DFT (LDA) run on PrCd3 (#166) (remark: doubtful) finished: density of states within about 0.4 eV of the Fermi energy = 2.291 states/eV per atom
DFT-PBEsol run on Fe2CdO4 (#141) finished: largest local spin magnetic moment μ_spin = 3.639 μB
PET-MAD-S 1.6 (machine-learned potential) run on CdZnSe2 (R3m) finished: atomic volume = 25.7 A^3/atom
PW91 run on VW3Se4Te4 (#156) finished: magnetic moment per atom = 0.07 μB/atom